First-principles data

Within DFT (LDA), a bilayer of H-MoSeTe (Te-Mo-Se from the bottom) on H-MoSeTe (Se-Mo-Te from the bottom) midway between AbA BaB and AbA CbC stacking (sites lettered from the bottom, anions in capitals) (remark: not checked against measurements) is found to have an energy relative to AbA BaB stacking of 52.28 meV per unit cell and an interlayer spacing between the facing atomic planes of 3.655 Å.